Simulation summary

MnAgIn2Se4 in I-42m by MACE-MPA-0 (machine-learned potential) → B_0 35 GPa
ordered Hf0.2Ti0.8C in I4/m, neutral vacant Hf site (Va_Hf), 40-atom simulation cell, with respect to the elemental phases by HSE06 (remark: doubtful: it includes the strain energy of another functional's geometry) → energy of formation 10.05 eV